Compound, Symmetry, Theory, Result
InPt2La5, "I4/mcm, no. 140", DFT-r2SCAN, La 5d projected DOS at the Fermi level (states/eV per La atom) 0.91; La 4f projected DOS at the Fermi level (states/eV per La atom) 0.11; Pt 5d projected DOS at the Fermi level (states/eV per Pt atom) 0.12; In 5s projected DOS at the Fermi level (states/eV per In atom) 0.042; In 5p projected DOS at the Fermi level (states/eV per In atom) 0.66
SnMnS4, "P2/m, no. 10", r²SCAN+rVV10, elastic constant C11 144 GPa; elastic constant C12 31.2 GPa; elastic constant C13 10.9 GPa; elastic constant C22 141 GPa; elastic constant C23 10.6 GPa; elastic constant C33 31.4 GPa